| crystal | symmetry | case | method | result |
|---|---|---|---|---|
| monoclinic InTcI6 | C2/m | - | r2SCAN+rVV10 shifted to the HSE06 gap | computed optical absorption onset relative to Eg 0.12 eV; threshold energy for direct absorption of 10 per micrometer 1.93 eV; direct absorption coefficient at 589 nm 14 per μm; theoretical maximum power conversion efficiency of a 0.5 μm thick solar cell from direct absorption 27.8 % |
| TlHgSnBr5 | C2/c | 119Sn Mössbauer spectrum | r2SCAN+rVV10 | isomeric shift of Sn referred to CaSnO3 or SnO2 4.21 mm/s; tin quadrupole splitting Δ 0.57 mm/s; Vzz at the Sn nucleus -6.88 ×10²¹ V/m²; (Vxx − Vyy)/Vzz at the Sn site 0.07 |
| V6FeRu | Cmmm | - | r2SCAN | interband contribution to ε2 at 3 eV 27; interband contribution to ε2 at 5 eV 11 |
| orthorhombic UP2S7 | Fddd | - | r2SCAN+rVV10 | electron DOS mass mde 9.6 mₑ; effective density of states for electrons at T = 300 K 7.5e+20 per cm³; energy offset of the next same-spin conduction band 0.00 eV; exchange splitting between the conduction band minima of the two spin channels 0.88 eV; mh* 3.8 mₑ; effective hole mass for density of states calculations 1.8 mₑ |
| tetragonal MoNi2Pd | P4/mmm | - | r2SCAN | formation enthalpy 0.0 eV atom⁻¹ |
| orthorhombic La2PdIn3 | Pmm2 | - | r2SCAN | mass per unit volume 7.46 g/cm^3 |
| monoclinic CoGeSe | P21 | - | r2SCAN | electron DOS mass mde 3.0 mₑ; effective density of states for electrons at T = 300 K 1.3e+20 per cm³; ΔE to next CB 0.00 eV; mh* 1.2 mₑ; effective hole mass for density of states calculations 1.9 mₑ; hole effective density of states (Nv) at 300 K 6.6e+19 per cm³ |
| monoclinic Y2RhGa2 | C2/m | - | r2SCAN | modulus of rigidity 42.1 GPa; E-modulus 109 GPa; ν 0.29; mass per unit volume 6.61 g/cm^3; bulk modulus under hydrostatic loading 87.7 GPa; universal anisotropy index A^U 0.60 |
| trigonal NbNiP8 | P-31c | - | r2SCAN | niobium site moment 0.39 μ_B; nickel site moment -0.03 μ_B |
| tetragonal Hf2Pd9Te | P4/mmm | - | r2SCAN | density of states at the Fermi level with spin-orbit coupling 0.48 per eV per atom |
| monoclinic KLa5V2O13 | C2/m | - | r2SCAN | bulk modulus B 99 GPa |
| tetragonal tristrontium diphosphide | I-42d | - | HSE06 | computed band-gap energy 0.6 eV |
| orthorhombic Cs2AgMnS4 | Fddd | - | HSE06 | computed min. direct gap 1.06 eV |
| tetragonal La3Ta2N5S2 | I4/mmm | - | r2SCAN | average Bader volume per La atom 19.0 Å³; average Bader volume per Ta atom 9.7 Å³; average Bader volume per N atom 13.3 Å³; average Bader volume per S atom 26.0 Å³ |
| orthorhombic Mg5Pt6Ga | Immm | - | r2SCAN | colour parameter L* 81; CIELAB a* (+ red, − green) 2; CIELAB yellow-blue coordinate b* 2; C*ab 3 |
| trigonal LaGdCu2O4 | P-3m1 | - | r2SCAN | effective mass of conduction electrons within the a–b plane 1.1 mₑ; electron mass parallel to the c-axis 1.5 mₑ |